Computed values

formula	space group	functional	result
ordered SrBr<sub>1.5</sub>Cl<sub>0.5</sub>	C2/m	r2SCAN+rVV10	mean Bader charge on strontium atoms 1.61 e; mean Bader charge on bromine atoms -0.80 e; mean Bader charge on chlorine atoms -0.84 e
IrPd3Sn4	Pm	r²SCAN	mean Bader charge on iridium atoms -1.01 e; mean Bader charge on palladium atoms -0.56 e; mean Bader charge on tin atoms 0.67 e
ordered Sn<sub>0.5</sub>Ge<sub>0.5</sub>Se	P2<sub>1</sub>/m	r2SCAN+rVV10	mean Bader charge on tin atoms 0.86 e; mean Bader charge on germanium atoms 0.69 e; mean Bader charge on selenium atoms -0.78 e
HfZrZnAl	I-4m2	r²SCAN	mean Bader charge on hafnium atoms 0.80 e; mean Bader charge on zirconium atoms 0.88 e; mean Bader charge on zinc atoms -0.95 e; mean Bader charge on aluminum atoms -0.73 e
Na6Pb3P4S16	R3m	r²SCAN	mean Bader charge on sodium atoms 0.88 e; mean Bader charge on lead atoms 1.12 e; mean Bader charge on phosphorus atoms 1.52 e; mean Bader charge on sulfur atoms -0.92 e
ScRh<sub>6</sub>In<sub>5</sub>	Cmmm	r²SCAN	mean Bader charge on scandium atoms 1.61 e; mean Bader charge on rhodium atoms -0.79 e; mean Bader charge on indium atoms 0.63 e
ThCs2F6	Immm	r²SCAN	mean Bader charge on cesium atoms 0.93 e; mean Bader charge on thorium atoms 3.01 e; mean Bader charge on fluorine atoms -0.81 e
CaZnGeO<sub>4</sub>	Cmcm	r²SCAN	mean Bader charge on calcium atoms 1.61 e; mean Bader charge on zinc atoms 1.31 e; mean Bader charge on germanium atoms 2.43 e; mean Bader charge on oxygen atoms -1.34 e
Sc<sub>4</sub>CuC<sub>2</sub>Sb	P-6m2	r²SCAN	mean Bader charge on scandium atoms 1.64 e; mean Bader charge on copper atoms -1.13 e; mean Bader charge on carbon atoms -2.22 e; mean Bader charge on antimony atoms -0.99 e
Mg<sub>3</sub>MnPd<sub>4</sub>	P4/mmm	r²SCAN	mean Bader charge on magnesium atoms 1.58 e; mean Bader charge on manganese atoms 0.75 e; mean Bader charge on palladium atoms -1.37 e
CaYNi<sub>2</sub>Si<sub>4</sub>	Amm2	r²SCAN	mean Bader charge on calcium atoms 1.36 e; mean Bader charge on yttrium atoms 1.70 e; mean Bader charge on nickel atoms -0.93 e; mean Bader charge on silicon atoms -0.30 e
ScZrRh<sub>6</sub>	P6<sub>3</sub>/mmc	r²SCAN	mean Bader charge on scandium atoms 1.62 e; mean Bader charge on zirconium atoms 1.73 e; mean Bader charge on rhodium atoms -0.56 e